amorphous Ga-Zn mixed oxide with a molar Ga-to-Zn ratio of 1:5, Zn atom (bonded to 4 O; to 3 O without the defect; 3.90 Å from the defect) at interstitial H (charge -1; as H on metal; nearest metals Zn at 1.6 Å, Zn at 1.7 Å, Zn at 3.1 Å, Zn at 3.5 Å and Ga at 3.5 Å) by r²SCAN (remark: not checked against measurements; a learned potential made the glass; usually not the lowest form at this charge; includes a lasting rearrangement of the glass; without the cell's charged background, about 0.2 eV higher per unit of positive charge; with the core hole its sign may differ) => initial-state Zn 1s core-level shift (CLS) from the mean Zn binding energy in the defect-free film -0.15 eV, change in the atom's initial-state Zn 1s binding energy on introducing the defect -0.81 eV